DFT results

| compound | case | functional | remark | 0 K thermochemical threshold energy [eV] |
|---|---|---|---|---|
| gas-phase dissociative electron attachment e⁻ + NbEtCl4 → NbEtCl3⁻ + Cl | - | r²SCAN-D4//ωB97X-D3(BJ) | not checked against measurements | 1.46 |
| electron-impact ion-pair formation from gas-phase SiHFBrI giving SiHFI⁺ and Br⁻ | - | CCSD(T)//ωB97X-D3(BJ) | not checked against measurements | 8.40 |
| the gas-phase dissociative electron attachment e⁻ + ZnH(SH) → Zn(SH)⁻ + H | - | PBE0-D3(BJ)//ωB97X-D3(BJ) | not checked against measurements | 1.52 |
| Br⁻ production by DEA to gas-phase CHCl2Br with CHCl2 as the neutral fragment | - | B2GP-PLYP-D3(BJ)//ωB97X-D3(BJ) | not checked against measurements | -0.80 |
| the gas-phase dissociative electron attachment e⁻ + FeOBr2 → FeOBr⁻ + Br | - | r²SCAN-D4//ωB97X-D3(BJ) | not checked against measurements | -0.12 |
| gas-phase ion-pair formation e⁻ + Co(MeCp)(CO) → Co(CO)⁺ + MeCp⁻ + e⁻ | - | B2GP-PLYP-D3(BJ)//ωB97X-D3(BJ) | not checked against measurements; spin-contaminated | 8.99 |
| gas-phase ion-pair formation e⁻ + tBu-dad → (CH3)3CNCHCHN⁻ + tBu⁺ + e⁻ | parent molecule: 1,4-di-tert-butyl-1,4-diazabutadiene | r²SCAN-D4//ωB97X-D3(BJ) | not checked against measurements | 8.70 |
| electron-impact ion-pair formation from gas-phase VO2Cl giving VO2⁺ and Cl⁻ | - | PBE0-D3(BJ)//ωB97X-D3(BJ) | not checked against measurements | 9.42 |
| dissociative electron attachment to gas-phase HfO(OH) yielding Hf(OH)⁻ + O | - | r²SCAN-D4//ωB97X-D3(BJ) | not checked against measurements | 7.56 |
| the gas-phase dissociative ionization e⁻ + GeF3I → GeF3⁺ + I + 2 e⁻ | - | B2GP-PLYP-D3(BJ)//ωB97X-D3(BJ) | not checked against measurements | 12.85 |
| Cl⁻ production by DEA to gas-phase Si2H5Cl with Si2H5 as the neutral fragment | parent molecule: chlorodisilane | B2GP-PLYP-D3(BJ)//ωB97X-D3(BJ) | not checked against measurements | 0.95 |
| OH⁺ + Sr(OH) + 2e⁻ fragmentation channel of gas-phase Sr(OH)2 under electron impact | - | PBE0-D3(BJ)//ωB97X-D3(BJ) | not checked against measurements | 17.21 |
| OH⁺ + SbO(OH) + 2e⁻ fragmentation channel of gas-phase SbO(OH)2 under electron impact | - | B2GP-PLYP-D3(BJ)//ωB97X-D3(BJ) | not checked against measurements | 14.60 |
| electron-impact ion-pair formation from gas-phase GeHBr giving GeH⁺ and Br⁻ | - | r²SCAN-D4//ωB97X-D3(BJ) | not checked against measurements | 8.21 |
| the gas-phase dissociative ionization e⁻ + TaO2F → TaO2⁺ + F + 2 e⁻ | - | r²SCAN-D4//ωB97X-D3(BJ) | not checked against measurements | 14.71 |
| gas-phase dissociative ionization e⁻ + GeMeF3 → GeMeF2 + F⁺ + 2 e⁻ | - | ωB97M-V//ωB97X-D3(BJ) | not checked against measurements | 22.91 |
| electron-impact ion-pair formation from gas-phase RuCl3 giving RuCl2⁺ and Cl⁻ | - | PBE0-D3(BJ)//ωB97X-D3(BJ) | not checked against measurements | 8.57 |
| gas-phase dissociative electron attachment e⁻ + 4-FC6H4NH2 → C6H6N (SMILES Nc1cc[c]cc1) + F⁻ | parent molecule: 4-fluoroaniline | CCSD(T)//ωB97X-D3(BJ) | not checked against measurements | 2.05 |
| gas-phase dissociative electron attachment e⁻ + P(vinyl) → P + C2H3⁻ | - | B2GP-PLYP-D3(BJ)//ωB97X-D3(BJ) | not checked against measurements | 2.95 |
| the gas-phase dissociative electron attachment e⁻ + OsF2 → OsF⁻ + F | - | B2GP-PLYP-D3(BJ)//ωB97X-D3(BJ) | not checked against measurements | 3.52 |
| gas-phase DEA channel B(NH2) + e⁻ → B⁻ + NH2 | - | r²SCAN-D4//ωB97X-D3(BJ) | not checked against measurements | 4.85 |
| gas-phase dissociative electron attachment e⁻ + Hf(MeCp)2Me → Hf(MeCp)Me + MeCp⁻ | - | ωB97M-V//ωB97X-D3(BJ) | not checked against measurements; spin-contaminated | 3.08 |
| gas-phase dissociative ionization e⁻ + MgEt2 → MgEt + C2H5⁺ + 2 e⁻ | - | CCSD(T)//ωB97X-D3(BJ) | not checked against measurements | 10.49 |
| gas-phase dissociative ionization e⁻ + Al(iPr)Cl → AlCl⁺ + iPr + 2 e⁻ | - | ωB97M-V//ωB97X-D3(BJ) | not checked against measurements | 10.20 |
| gas-phase dissociative ionization e⁻ + PH(NHMe)2 → PH(NHMe)⁺ + NHMe + 2 e⁻ | - | PBE0-D3(BJ)//ωB97X-D3(BJ) | not checked against measurements | 10.09 |
| the gas-phase dissociative electron attachment e⁻ + SiClI3 → SiClI2 + I⁻ | - | B2GP-PLYP-D3(BJ)//ωB97X-D3(BJ) | not checked against measurements | -0.03 |
| the gas-phase dissociative electron attachment e⁻ + OsCl4 → OsCl3⁻ + Cl | - | B2GP-PLYP-D3(BJ)//ωB97X-D3(BJ) | not checked against measurements; a ground state's spin is unsure | -0.10 |
| dissociative (e,2e) reaction of gas-phase GeF yielding Ge⁺ and atomic F | - | CCSD(T)//ωB97X-D3(BJ) | not checked against measurements | 13.03 |
| CH2⁺ + NH2 + 2e⁻ fragmentation channel of gas-phase CH2NH2 under electron impact | parent molecule: aminomethyl radical | PBE0-D3(BJ)//ωB97X-D3(BJ) | not checked against measurements | 14.85 |
| gas-phase dissociative ionization e⁻ + AgCl(PMe3) → AgCl⁺ + PMe3 + 2 e⁻ | - | PBE0-D3(BJ)//ωB97X-D3(BJ) | not checked against measurements | 11.82 |
| the gas-phase dissociative electron attachment e⁻ + SiHF2 → SiF2 + H⁻ | - | PBE0-D3(BJ)//ωB97X-D3(BJ) | not checked against measurements | 1.24 |
| gas-phase ion-pair formation e⁻ + PtMe2(cod) → PtMe2⁻ + cod⁺ + e⁻ | cod: 1,5-cyclooctadiene | ωB97M-V//ωB97X-D3(BJ) | not checked against measurements | 10.13 |